Computed values

According to HSE06, Bi on Si's site next to Se on Si's site in diamond cubic Si (Fd-3m) has a M_tot (q = +1) of 0 μ_B and a M_tot (q = 0) of 1 μ_B. According to HSE06, Sc at the Zr position neighboring Ge at the Zr position (Sc(Zr)–Ge(Zr)) in monoclinic zirconia has a M_tot (q = 0) of 1 μ_B, a M_tot (q = -1) of 0 μ_B and a M_tot (q = -3) of 0 μ_B. According to HSE06, Si on Ga's site next to a vacancy of In in InGaZnO4 (P2/m) (an ordered alloy) (remark: Si_Ga–v_In(+1) can rearrange into a lower defect; the host may rearrange around Si_Ga–v_In(+1); Si_Ga–v_In can rearrange into a lower defect) has a M_tot (q = +1) of 1 μ_B. According to HSE06, an O vacancy neighboring Cl at the O position (V(O)–Cl(O)) in alpha-alumina (remark: the host may rearrange around Cl_O–v_O(-2); a lower state of Cl_O–v_O(-2) may be missing) has a M_tot (q = -2) of 1 μ_B. According to HSE06, F on O's site next to In on Ga's site in β-Ga2O3 (C2/m) has a M_tot (q = +1) of 0 μ_B. At the HSE06 level, In on Ga's site next to a vacancy of Ga in zinc-blende GaAs (F-43m) (remark: In_Ga–v_Ga can rearrange into a lower defect) shows a M_tot (q = -2) of 1 μ_B and a M_tot (q = -3) of 0 μ_B. According to HSE06, Y at the Hf position neighboring Sc at the Hf position (Y(Hf)–Sc(Hf)) in ferroelectric orthorhombic hafnium oxide (remark: the host may rearrange around Sc_Hf–Y_Hf(0)) has a M_tot (q = 0) of 0 μ_B. At the HSE06 level, Si at the Ge position neighboring Sb at the Ge position (Si(Ge)–Sb(Ge)) in argutite (germanium dioxide) shows a M_tot (q = +1) of 0 μ_B. According to HSE06, Y at the Hf position neighboring Ti at the Hf position (Y(Hf)–Ti(Hf)) in HZO (HfZrO4) (Pc) (an ordered alloy) has a M_tot (q = 0) of 1 μ_B, a M_tot (q = -1) of 0 μ_B, a M_tot (q = -2) of 1 μ_B and a M_tot (q = -3) of 2 μ_B. At the HSE06 level, the O–vacancy pair (V(C)–O(C)) in carbon (C) (Fd-3m) (remark: another spin is within 0.1 eV) shows a M_tot (q = -1) of 3 μ_B and a M_tot (q = -2) of 2 μ_B. According to HSE06, a N vacancy neighboring Zr at the Al position (V(N)–Zr(Al)) in wurtzite aluminum nitride has a M_tot (q = +3) of 1 μ_B, a M_tot (q = +2) of 0 μ_B, a M_tot (q = +1) of 1 μ_B, a M_tot (q = 0) of 2 μ_B, a M_tot (q = -1) of 1 μ_B and a M_tot (q = -2) of 0 μ_B. According to HSE06, N on C's site next to Sc on Si's site in 4H-SiC (P63mc) has a M_tot (q = 0) of 0 μ_B. According to HSE06, an O vacancy neighboring Si at the In position (V(O)–Si(In)) in c-indium oxide has a M_tot (q = +3) of 0 μ_B. At the HSE06 level, a Ga vacancy neighboring Zn at the Ga position (V(Ga)–Zn(Ga)) in gallium antimonide-I (remark: the host may rearrange around Zn_Ga–v_Ga(0)) shows a M_tot (q = 0) of 0 μ_B. According to HSE06, Ag on Cd's site next to a vacancy of Te in zinc-blende CdTe (F-43m) has a M_tot (q = +1) of 0 μ_B and a M_tot (q = -1) of 0 μ_B. According to HSE06, Ga on Si's site next to Sn on Si's site in α-quartz SiO2 (P3221) has a M_tot (q = 0) of 1 μ_B and a M_tot (q = -1) of 0 μ_B.